Within r2SCAN+rVV10, a free-standing (001) film of 6 cation layers cut from polar orthorhombic (Pca21) Hf0.5Zr0.5O2 (polar axis c, Hf and Zr in alternate planes, with 4 H2O taken up on each face per 26 Å² cell, faces named by its polarization as cut) (remark: not checked against measurements; the film left that phase as it relaxed, and what it became depends on the search; some molecules are loosely bound and turn easily; sensitive to the arrangement of H; the k-mesh can miss a band edge) is found to have an E_vac − E_VBM at the negative polar surface of 6.77 eV and an EA of the negatively polarized surface of 2.58 eV.